Computed values

TiSeTe, 2D sheet by DFT-r2SCAN (remark: doubtful) → electron affinity χ 5.24 eV
NiCu₇ in #225, (001) in-plane biaxial strain of -2.4% by rSCAN → average DOS within approximately ±0.2 eV of the Fermi level 0.303 states/eV per atom
Al₄FeHgSe₈ in #216, (001) in-plane biaxial strain of +0.75% by DFT-PBEsol → V/N 21.9 Å^3/atom
NiCoHfSi₂ in #22, chemically ordered, I4̄m2 by DFT-PBE → average DOS within approximately ±0.4 eV of the Fermi level 0.639 states/eV per atom, electron spin polarization in an energy window around EF 1.32 %, largest local spin magnetic moment μ_spin 0.244 μ_B